Simulation summary

| Compound | Case | Method | Effective coordination number of Sn | Mean bond length of Sn [Å] | Effective coordination number of Hf | Mean bond length of Hf [Å] | Effective coordination number of Zr | Mean bond length of Zr [Å] |
|---|---|---|---|---|---|---|---|---|
| Sn-doped antipolar orthorhombic Pbca Hf0.5Zr0.5O2 with 6.25% of the cation sites occupied by Sn | lattice-matched to the polar phase's (001) plane under 0% biaxial strain, own minimum-energy orientation, cation disorder from a single Hf15Zr15Sn2O64 SQS | r²SCAN+rVV10 | 6.9 | 2.129 | 6.9 | 2.135 | 6.8 | 2.148 |